Simulation summary

Task: estimate the RPBE//r2SCAN+rVV10 result for the etch step *AlF + HF(g) → *AlF-F + H (on 1 N) (HF splitting its H-F bond) on AlN(0001), with three F for every four top Al atoms (at a site with one Al that starts bonded to F at 1.67, N at 1.91, N at 1.93 and N at 1.93 Å, 1.00 nm² cell) (remark: not checked against measurements; the polar slab has an unscreened field).
Answer: adsorption energy before reaction (negative if bound) -0.84 eV and reaction energy (from the separated reactants to the product) -0.28 eV

Q: What does ωB97M-V//r2SCAN+rVV10 give for the ligand transfer F* + BCl3 → Cl* + BFCl2, which hands Cl to the added Zr atom (originally bonded to 6 F) on β-ZrF$_4$(100) + 1 ZrF$_4$ unit (1.54 nm² cell) (remark: r2SCAN+rVV10 missed its lab check on barriers)?
A: The activation barrier (from the adsorbed state) is 0.08 eV, the transition-state energy (relative to the separated reactants) is -0.32 eV and the reverse barrier (from the adsorbed state) is 0.33 eV.

Q: What does RPBE at r2SCAN's lattice give for a B–N defect pair ($\mathrm{B_{Mg}}$–$\mathrm{N_{O}}$) in rock-salt magnesium monoxide (charge -2, C4v symmetry, local vibrational mode: the only one, mainly a stretch of B-N) (remark: its lab check passed, but had no case like this)?
A: The harmonic wavenumber is 1340 cm-1.

Task: estimate the HSE06 result for near-interface Al_Hf in an a-HfO$_2$/a-Al$_2$O$_3$ stack (2.2 Å into the amorphous HfO2 from interface 2, at a site bonded to 6 O) (remark: one site in one model; this method missed its lab check).
Answer: isotropic O-17 hyperfine coupling of the atom with the most spin (charge state 0) -51.2 MHz

Task: estimate the RPBE at r2SCAN's lattice result for a Mg–H defect pair ($\mathrm{Mg_{B}}$–$\mathrm{H_{i}}$) in c-boron nitride (charge -2, Cs symmetry).
Answer: bond length H-B (at the defect) 1.185 Å

Q: What does LC-ωPBE-D3(BJ)/SMD//B3LYP-D4 give for the aqueous cleavage of the B-O bond of B(OH)F-OSi(OH)3 (a cluster model of borosilicate glass) by HO2⁻ (keeping its O-O bond) (3 further explicit waters, etchant at 1 mol/L, associative path) (remark: this method missed its lab check)?
A: The Gibbs energy of the reactant complex relative to the separated reactants (25 °C) is -22.9 kJ/mol, the Gibbs energy of the first transition state relative to the separated reactants (B-O forms and H transfer, 25 °C) is -6.8 kJ/mol, the Gibbs energy of the intermediate relative to the separated reactants (adduct, 25 °C) is -70.6 kJ/mol, the Gibbs energy of the second transition state relative to the separated reactants (B-O breaks, 25 °C) is 14.8 kJ/mol and the Gibbs energy of the product complex relative to the separated reactants (25 °C) is -58.8 kJ/mol.

Task: estimate the LAK on r2SCAN geometries result for an O atom (bonded to 3 In; 3.77 Å from the defect) at an O vacancy (charge +2; the missing O was bonded to 3 In; nearest metals In at 1.9 Å, In at 2.2 Å, In at 2.5 Å, In at 3.0 Å and In at 3.2 Å) in indium zinc oxide (amorphous, 2 In per 1 Zn) (remark: such values missed their lab check; a learned potential made the glass).
Answer: quadrupole coupling C_Q of ¹⁷O 5.42 MHz

Task: estimate the DD-PBE0 on HSE06 geometries result for La on Hf's site next to W on Hf's site in monoclinic HfO2 (space group P21/c) (charge -2, spin 3/2, about C1 symmetry, nucleus: O with 1 Hf at 2.02 Å, 1 W at 2.03 Å and 1 La at 2.24 Å, 2.03 Å from the atom with the most spin).
Answer: isotropic ¹⁷O hyperfine coupling a 1.59 MHz, axial ¹⁷O hyperfine coupling b (A∥ = a + 2b) 1.78 MHz, quadrupole coupling eQVzz/h of ¹⁷O -2.81 MHz and net spin on the atom (in its Voronoi cell) 0.107 electrons